thermal ALD of ZrSi2 on Si-terminated ZrSi2(021) (axes c < a < b) from ZrCl4, then Si2Cl6, then H2 (doses: 10 Pa for 2 s then 100 Pa for 10 s then 100 Pa for 10 s, with 5 s purges) was studied in a mean-field microkinetic model on RPBE//rev-vdW-DF2 (worse than guessing on published processes) (remark: this model missed its lab check; no growth of ZrSi2; that may be false, as this functional puts deposition too far uphill), where its net Si atom uptake per ALD cycle at 100 °C equals 0.00 atoms/nm², its net Zr atom uptake per ALD cycle at 100 °C equals 0.00 atoms/nm², its net Si atom uptake per ALD cycle at 200 °C equals 0.00 atoms/nm², its net Zr atom uptake per ALD cycle at 200 °C equals 0.00 atoms/nm², its net Si atom uptake per ALD cycle at 300 °C equals 0.00 atoms/nm² and its net Zr atom uptake per ALD cycle at 300 °C equals 0.00 atoms/nm². Within a mean-field microkinetic model on rev-vdW-DF2 (worse than guessing on published processes), thermal ALD, film: CoSi, starting surface: CoSi(100), mixed Co/Si termination, pulse sequence: CoH(PF3)4, SiH4, H2 (doses: 10 Pa for 2 s then 100 Pa for 10 s then 100 Pa for 10 s, with 5 s purges) (remark: this model missed its lab check; growth from the precursor alone may be false; some by-products' volatility is assumed; no growth of CoSi, with solid SiP favoured; that may be false, as this functional puts deposition too far uphill) is found to have a net Si atom uptake per ALD cycle at 300 °C of 0.0086 atoms/nm². thermal ALD of TiSi2 on Si/Ti-terminated C54-TiSi2(131) (axes a < b < c) from Ti(N(CH3)2)2Cl2, then SiCl4, then H2 (doses: 10 Pa for 2 s then 100 Pa for 10 s then 100 Pa for 10 s, with 5 s purges) was studied in a mean-field microkinetic model on optB88-vdW//rev-vdW-DF2 (worse than guessing on published processes) (remark: this model missed its lab check; growth from the precursor alone may be false; the model has no sink for the precursor's carbon, so any that stays limits growth; saturation is unsure, as dense layers rebuild the surface; no growth of TiSi2, with solid SiC favoured; that may be false, as this functional puts deposition too far uphill), where its net Si atom uptake per ALD cycle at 100 °C equals -0.0071 atoms/nm² and its net Ti atom uptake per ALD cycle at 100 °C equals 0.00 atoms/nm². Within a mean-field microkinetic model on rev-vdW-DF2 (worse than guessing on published processes), thermally activated (plasma-free) ALD of Mo3Si on Mo3Si(110) with Si termination, half-cycles in the order Mo(C6H6)2, SiH2Cl2 (doses: 10 Pa for 2 s then 100 Pa for 10 s, with 5 s purges) (remark: this model missed its lab check; the model has no sink for the precursor's carbon, so any that stays limits growth; some by-products' volatility is assumed; no growth of Mo3Si, with solid SiC favoured; that may be false, as this functional puts deposition too far uphill) is found to have a net Si atom uptake per ALD cycle at 300 °C of 0.0079 atoms/nm². thermal ALD, film: Ti5Si3, starting surface: Ti5Si3(0001), mixed Si/Ti termination, pulse sequence: Ti(CH3)Cl3, SiH4, H2 (doses: 10 Pa for 2 s then 100 Pa for 10 s then 100 Pa for 10 s, with 5 s purges) was studied in a mean-field microkinetic model on RPBE//rev-vdW-DF2 (worse than guessing on published processes) (remark: this model missed its lab check; growth from the precursor alone may be false; the model has no sink for the precursor's carbon, so any that stays limits growth; saturation is unsure, as dense layers rebuild the surface; no growth of Ti5Si3, with solid SiC favoured; that may be false, as this functional puts deposition too far uphill), where its net Si atom uptake per ALD cycle at 400 °C equals 0.00 atoms/nm² and its net Ti atom uptake per ALD cycle at 400 °C equals 0.00 atoms/nm². Within a mean-field microkinetic model on r2SCAN+rVV10//rev-vdW-DF2 (worse than guessing on published processes), thermal ALD of TiSi films on a (210)-oriented, Si-terminated TiSi substrate (b < c < a) by successive exposures to TiI4 and SiH2Cl2 (doses: 10 Pa for 2 s then 100 Pa for 10 s, with 5 s purges) (remark: this model missed its lab check; some by-products' volatility is assumed; no growth of TiSi; that may be false, as this functional puts deposition too far uphill) is found to have a net Si atom uptake per ALD cycle at 100 °C of 0.00 atoms/nm², a net Ti atom uptake per ALD cycle at 100 °C of 0.00 atoms/nm², a net Si atom uptake per ALD cycle at 200 °C of 0.00 atoms/nm², a net Ti atom uptake per ALD cycle at 200 °C of 0.00 atoms/nm², a net Si atom uptake per ALD cycle at 300 °C of 0.00 atoms/nm² and a net Ti atom uptake per ALD cycle at 300 °C of 0.00 atoms/nm².